Simulation summary

SrCaHf2Ta4O12 in Pmm2
functional: r2SCANh
volume: 12.5 Å³ per atom

BaAs2O6 in Fd-3m
functional: r²SCAN
theoretical least direct gap: 2.38 eV

Ti5Mn3Co2 intermetallic in R-3m
functional: r²SCAN
magnetic moment: 0.00 μB per atom

SrLa2CuO5 (strontium lanthanum copper oxide) in C2/m
functional: r²SCAN
volume: 15.1 Å³ per atom

K4AgCuSiF12 in P2/m
functional: r2SCAN+U+rVV10
density: 3.52 g/cm³
energy above competing phases: 26 meV/atom

Rb2PuCl6 (rubidium plutonium chloride) in Fm-3m
functional: HSEsol
theoretical least direct gap: 3.21 eV
theoretical band gap with spin-orbit coupling: 3.37 eV
density: 3.79 g/cm³
energy above competing phases: -25 meV/atom

TaPd2Ge3 (tantalum palladium germanide) in I4/mmm
functional: r²SCAN
volume: 15.8 Å³ per atom

TcTe2O6 in P4bm
functional: r²SCAN
volume: 14.8 Å³ per atom

Co2Si3 (cobalt silicide) in Pcca
functional: r²SCAN
density: 5.73 g/cm³
cohesive energy: 4.88 eV/atom
states at Fermi level: 0.443 per eV per atom

FeAlSb (iron aluminum antimonide) in Ima2
functional: r2SCAN+rVV10
largest atomic moment: 2.12 μB
magnetisation: 0.00 T
size of the spin polarisation at Fermi level: 0.00 %
lead of parallel spins over the best other order: -80 meV per magnetic atom

Mn3SnB (manganese tin boride) in Pm-3m
functional: r²SCAN
theoretical band gap: 0.00 eV

Ba3SrAl2Os2O12 in Pn-3m
functional: r²SCAN
density: 7.69 g/cm³
energy above competing phases: 32 meV/atom
cohesive energy: 5.83 eV/atom